BaCaPb (space group P4/nmm), (101) surface, 4.4 Å film
functional: GGA-PBEsol
surface energy per unit area: 0.5 J/m^2

Nb₂MnSi₂ (100) (space group No. 127), 12.6 Å thin film
functional: HSE
remark: not the ground state
total magnetic moment per atom: 0.7 μ_B/atom